Computed values

1. AlN(0001), with NH2 on three in four of the top Al atoms and NH3 on the rest, reaction N-H* + MoCl5 → N-MoCl4* + HCl, 1.00 nm² cell, gas at 10 Pa: transition-state theory on HSE06-D3(BJ)//r²SCAN+rVV10 (remark: r2SCAN+rVV10 missed its lab check on sticking probabilities; a lower path may exist; a proton moves first, over the path's highest saddle; other bonds change too; the polar slab has an unscreened field) log10 of the backward rate constant (s⁻¹) at 250 °C -5.3, log10 of the reactive uptake coefficient at 250 °C -2.7
2. 4H-SiC(0001):H (one Si–H bond per topmost Si), reaction Si-H* + MoOCl4 → Si-(MoOCl4·H)*, at a gas pressure of 10 Pa, in a 0.98 nm² simulation cell: transition-state theory on rev-vdW-DF2//r²SCAN+rVV10 (remark: this method missed its lab check on sticking probabilities; on the hexagonally stacked one of this polytype's two terraces) log10 of the backward rate constant (s⁻¹) at 250 °C -1.0
3. amorphous SiO2 with 4.1 OH per nm², reaction [C4H9O3P]H* + Hf(OtBu)4 → [C4H9O3P]Hf(OtBu)3* + tBuOH (Hf(OtBu)4 = tetrakis(tert-butoxo)hafnium) at a full inhibitor layer of butylphosphonic acid (bound by BuPO3H2 + OH* → PC4H10O3* + H2O; 3.4 per nm²), 1.45 nm² cell, gas at 10 Pa: transition-state theory on ωB97M-V//r²SCAN+rVV10 (remark: not checked against measurements; a chelated product may be lower; from a constrained structure, not a true saddle; one patch of a glass that a learned potential made; the slab has a lower form; the top may be a constrained point on the way into the layer; with estimated vibrations) log10 of the backward rate constant (s⁻¹) at 250 °C 10.0
4. pristine W(110), reaction Zr(NMe2)4 → C8H23N4Zr* + H* (by C-H scission; Zr(NMe2)4 = tetrakis(dimethylamido)zirconium) at a full inhibitor layer of aniline (bound by aniline → C6H6N* + ½ H2; 2.0 per nm²), at a gas pressure of 10 Pa, in a 1.48 nm² simulation cell: transition-state theory on optB88-vdW//r²SCAN+rVV10 (remark: not checked against measurements; with estimated vibrations) log10 of the backward rate constant (s⁻¹) at 250 °C 5.0, log10 of the reactive uptake coefficient at 250 °C -5.5
5. pristine Mo(110), reaction TiCl4 → TiCl2* + Cl* + Cl* (in which further bonds part too), at a gas pressure of 10 Pa, in a 1.12 nm² simulation cell: transition-state theory on optB88-vdW//r²SCAN+rVV10 (remark: r2SCAN+rVV10 missed its lab check on sticking probabilities; a higher saddle may lie on the way; an unconfirmed saddle; other bonds change too; the saddle may be that of another motion; with estimated vibrations) log10 of the backward rate constant (s⁻¹) at 250 °C 11.8
6. bare amorphous HfO2, reaction Hf(NMe2)4 → Hf(NMe2)3* + NMe2* (Hf(NMe2)4 = tetrakis(dimethylamido)hafnium), 1.19 nm² cell, gas at 10 Pa: transition-state theory on optB88-vdW//r²SCAN+rVV10 (remark: r2SCAN+rVV10 missed its lab check on sticking probabilities; one patch of a glass that a learned potential made; other bonds change too) log10 of the backward rate constant (s⁻¹) at 250 °C 2.7, log10 of the reactive uptake coefficient at 250 °C 0.0
7. a-TiO2 (4.1 OH/nm²), reaction O-H* + Hf(NMe2)4 → O-Hf(NMe2)3* + HNMe2 (Hf(NMe2)4 = tetrakis(dimethylamido)hafnium) at a full inhibitor layer of acetic acid (bound by AcOH + OH* → C2H3O2* + H2O; 4.1 per nm²), less one molecule per cell,, at a gas pressure of 10 Pa, in a 1.46 nm² simulation cell: transition-state theory on r²SCAN+rVV10 (remark: not checked against measurements; from a constrained structure, not a true saddle; one patch of a glass that a learned potential made; with estimated vibrations) log10 of the backward rate constant (s⁻¹) at 250 °C 3.1, log10 of the reactive uptake coefficient at 250 °C 0.0
8. pristine Pt(111), reaction MoCl5 → MoCl4* + Cl* at a full inhibitor layer of 3-hexyne (bound by hexyne → C6H9* + ½ H2; 3.0 per nm²), at a gas pressure of 10 Pa, in a 1.67 nm² simulation cell: transition-state theory on rev-vdW-DF2//r²SCAN+rVV10 (remark: not checked against measurements; a surface atom is drawn up, over an unknown barrier; an unconfirmed saddle; each molecule is taken to wait as the bound ion; with estimated vibrations) log10 of the backward rate constant (s⁻¹) at 400 °C 10.0
9. hydroxylated monoclinic ZrO2(-111), with 4.5 bridging OH per nm², reaction [C4H10O3P]H* + Hf(NMe2)4 → [C4H10O3P]Hf(NMe2)3* + HNMe2 (Hf(NMe2)4 = tetrakis(dimethylamido)hafnium) at a full inhibitor layer of butylphosphonic acid (bound by BuPO3H2 + OH* → PC4H10O3* + H2O; 4.5 per nm²), less one molecule per cell,, 1.33 nm² cell, gas at 10 Pa: transition-state theory on rev-vdW-DF2//r²SCAN+rVV10 (remark: not checked against measurements; a chelated product may be lower; from a constrained structure, not a true saddle; the reference layer relaxed to a lower form; the top may be a constrained point on the way into the layer; with estimated vibrations) log10 of the backward rate constant (s⁻¹) at 250 °C 3.6
10. model native oxide of Cu: Cu2O(100), bridging OH coverage 5.6 per nm², reaction MoO2Br2 → MoO2Br* + Br* (with one of the surface's OH pulled off it and onto the Mo), at a gas pressure of 10 Pa, in a 1.43 nm² simulation cell: transition-state theory on rev-vdW-DF2//r²SCAN+rVV10 (remark: this method missed its lab check on sticking probabilities) log10 of the backward rate constant (s⁻¹) at 250 °C 3.6
11. pristine Cu(111), reaction Hf(NMe2)4 → C8H23HfN4* + H* (by C-H scission; Hf(NMe2)4 = tetrakis(dimethylamido)hafnium) at a full inhibitor layer of butanethiol (bound by BuSH → C4H9S* + ½ H2; 6.1 per nm²), less one molecule per cell,, at a gas pressure of 10 Pa, in a 1.48 nm² simulation cell: transition-state theory on optB88-vdW//r²SCAN+rVV10 (remark: not checked against measurements; a higher saddle may lie on the way; a product has no bond to the surface, and might desorb; with estimated vibrations) log10 of the backward rate constant (s⁻¹) at 250 °C -0.5
12. bare TiN(100) surface, reaction Ru(dmbd)(CO)3 → Ru(dmbd)(CO)2* + CO* (Ru(dmbd)(CO)3 = tricarbonyl(2,3-dimethylbutadiene)ruthenium) at a full inhibitor layer of butanal (bound by butanal → C4H7O* + ½ H2; 5.6 per nm²), less one molecule per cell,, at a gas pressure of 10 Pa, in a 1.78 nm² simulation cell: transition-state theory on optB88-vdW//r²SCAN+rVV10 (remark: not checked against measurements; a higher saddle may lie on the way; a spectator ligand has slipped on or left its metal; a structure isn't fully relaxed; from a constrained structure, not a true saddle; with estimated vibrations) log10 of the backward rate constant (s⁻¹) at 250 °C 10.4
13. amorphous Si3N4 with surface densities of 4.3 NH2 and 4.3 NH per nm², reaction [C2H3O2]* + Hf(MeCp)2Me2 → Me* + [C2H3O2]Hf(MeCp)2Me (Hf(MeCp)2Me2 = dimethylbis(methylcyclopentadienyl)hafnium) at a full inhibitor layer of acetic acid (bound by AcOH + NH2* → C2H3O2* + NH3; 4.3 per nm²), less one molecule per cell,, at a gas pressure of 10 Pa, in a 1.16 nm² simulation cell: transition-state theory on r²SCAN+rVV10 (remark: not checked against measurements; from a constrained structure, not a true saddle; its edge-sharing tetrahedra may be unusually reactive; one patch of a glass that a learned potential made; the slab has a lower form; with estimated vibrations) log10 of the backward rate constant (s⁻¹) at 250 °C -10.3, log10 of the reactive uptake coefficient at 250 °C -15.0
14. amorphous WO3 slab with a surface OH density of 4.1 per nm², modeling the native oxide on tungsten, reaction MoCl5 → MoCl4* + Cl* at a full inhibitor layer of (dimethylamino)trimethylsilane (bound by SiMe3(NMe2) + H* → SiC3H9* + C2H7N; 2.7 per nm²), at a gas pressure of 10 Pa, in a 1.46 nm² simulation cell: transition-state theory on HSE06-D3(BJ)//r²SCAN+rVV10 (remark: not checked against measurements; a higher saddle may lie on the way; a surface atom is drawn up, over an unknown barrier; an unconfirmed saddle; one patch of a glass that a learned potential made; with estimated vibrations) log10 of the backward rate constant (s⁻¹) at 400 °C 4.4
15. amorphous Al2O3 with 7.2 OH per nm², reaction C6H4N3* + H2 → benzotriazole + H* at a full inhibitor layer of benzotriazole (bound by benzotriazole + OH* → C6H4N3* + H2O; 3.6 per nm²), 1.11 nm² cell, gas at 10 Pa: transition-state theory on HSE06-D3(BJ)//r²SCAN+rVV10 (remark: r2SCAN+rVV10 missed its lab check on layers' densities and losses; one patch of a glass that a learned potential made; other bonds change too; the slab has a lower form) log10 of the backward rate constant (s⁻¹) at 250 °C 4.1, Arrhenius activation energy for desorption of the gaseous product at 250 °C 1.34 eV, log10 k_des (k_des in s⁻¹) for the gaseous product at 250 °C 5.2, log10 of the reactive uptake coefficient at 250 °C -17.2
16. amorphous Si2N2O (1.7 NH2/nm², 3.4 OH/nm², 3.4 NH/nm²), reaction O-H* + SiHCl3 → O-SiHCl2* + HCl, at a gas pressure of 10 Pa, in a 1.18 nm² simulation cell: transition-state theory on rev-vdW-DF2//r²SCAN+rVV10 (remark: this method missed its lab check on sticking probabilities; its edge-sharing tetrahedra may be unusually reactive; one patch of a glass that a learned potential made; the adsorbed by-product has given its proton to another atom; the slab has a lower form) log10 of the backward rate constant (s⁻¹) at 250 °C 2.5
17. wurtzite CoO(0001) with 5.7 bridging OH per nm² (a model of cobalt's native oxide), reaction O-H* + HfCp(OMe)3 → O-Hf(C5H5)(OMe)2* + MeOH (HfCp(OMe)3 = (cyclopentadienyl)trimethoxohafnium), 1.40 nm² cell, gas at 10 Pa: transition-state theory on HSE06-D3(BJ)//r²SCAN+rVV10 (remark: r2SCAN+rVV10 missed its lab check on sticking probabilities) log10 of the backward rate constant (s⁻¹) at 250 °C 12.7, log10 of the reactive uptake coefficient at 250 °C 0.0
18. bare Ru(0001), reaction Hf(NMe2)4 → C8H23HfN4* + H* (by C-H scission; Hf(NMe2)4 = tetrakis(dimethylamido)hafnium) at a full inhibitor layer of ethanethiol (bound by EtSH → C2H5S* + ½ H2; 6.3 per nm²), less one molecule per cell,, 1.57 nm² cell, gas at 10 Pa: transition-state theory on rev-vdW-DF2//r²SCAN+rVV10 (remark: not checked against measurements; a product has no bond to the surface, and might desorb; with estimated vibrations) log10 of the backward rate constant (s⁻¹) at 250 °C 6.5
19. a-Ta2O5 (4.7 OH/nm²), reaction O-H* + Ru(chd)(CO)3 → O-Ru(CO)3(chd·H)* (Ru(chd)(CO)3 = tricarbonyl(1,3-cyclohexadiene)ruthenium), at a gas pressure of 10 Pa, in a 1.27 nm² simulation cell: transition-state theory on r²SCAN+rVV10 (remark: this method missed its lab check on sticking probabilities; one patch of a glass that a learned potential made; other bonds change too; the slab has a lower form; with estimated vibrations) log10 of the backward rate constant (s⁻¹) at 250 °C 3.1